Calculated properties

With r2SCAN+rVV10//rev-vdW-DF2, we obtain for Rh(PF3)2 adsorbed on the Rh(100) surface (remark: the same calculation in rev-vdW-DF2 missed its lab check; a ligand is bound by another atom than usual) a formation energy (against Rh(s), HF(g), PH3(g) and H2(g)) of -6.47 eV.
With optB88-vdW//rev-vdW-DF2, we obtain for CH3C(CH)CHC(CH2)CH3 on O-precovered Ru(10-15) (13.3 O/nm²) (1.35 nm² cell) (remark: the same calculation in rev-vdW-DF2 missed its lab check on clean surfaces; the layer rearranges into a higher form than its reference, and a lower one may exist; the search may have missed a lower arrangement of the layer) a formation energy (against CH4(g) and H2(g)) of 6.66 eV and a change in adsorption energy from the clean surface (positive if weaker) of 2.32 eV.
With r2SCAN+rVV10//rev-vdW-DF2, we obtain for CHCHCHC adsorbed on the Al/Ru-terminated RuAl(110) surface (remark: the same calculation in rev-vdW-DF2 missed its lab check; the slab's lower magnetic state isn't used) a formation energy (against CH4(g) and H2(g)) of 4.36 eV.
Calculations on B_Si near the interface of SiO2 with the polar (0001) and (000-1) faces of 4H-SiC (1.5 Å into the 4H-SiC from interface 2, the C face, (000-1), of 4H-SiC against SiO2, at a site bonded to 4 C, Fermi level at the VBM of 4H-SiC, against α-rhombohedral B and Si) with r²SCAN (remark: one site in one model; not checked against measurements) yield a formation energy (charge +1) of 1.88 eV, a formation energy (charge 0) of 2.22 eV and a formation energy (charge -1) of 2.86 eV.
Calculations on CHC adsorbed on Ir(111) precovered with 3.9 N per nm² (1.03 nm² cell) with rev-vdW-DF2 (remark: this method missed its lab check on clean surfaces) yield a formation energy (against CH4(g) and H2(g)) of 3.06 eV and a change in adsorption energy from the clean surface (positive if weaker) of 0.55 eV.